Simulation summary

Compound & Theory & Remark & d_TS(ad–N), shortest, lowest-barrier hop [angstrom] & Adatom height at the transition state of the easiest hop, relative to the clean surface's outermost atom [angstrom] & q_Bader at the saddle point of the easiest hop [e] & Hirshfeld spin moment (absolute value) of the diffusing adatom at the top of the lowest hopping barrier [Bohr magnetons] \\
\hline
isolated P adatom on clean β-Mo2N(001) & rev-vdW-DF2 & - & 2.15 & 1.53 & -0.27 & 0.00 \\
Mg/ZrN(100) (single adatom, bare surface) & r2SCAN+rVV10 & the program warned about an electronic state & 3.15 & 2.65 & 0.01 & 0.14 \\